DFT results

ZrMoS4 in Cm by vdW-DF3-opt1 → electronic DOS in a window of about ±0.2 eV centered on the Fermi energy 0.585 states/eV per atom
Ga2BP3 in Cmc21, +0.75% uniaxial strain along [010] by r²SCAN → static relative permittivity 11.1
cubic Laves phase TiCr2, +1.12% shear strain between [001] and [110] by TM → electronic DOS in a window of about ±0.2 eV centered on the Fermi energy 0.525 states/eV per atom, strain energy 0.435 meV atom⁻¹, τ_shear 0.950 GPa
HgP2 in Pna21, +0.75% uniaxial strain along [001] by HSE06 → calculated lowest direct band-gap energy E_dir 2.067 eV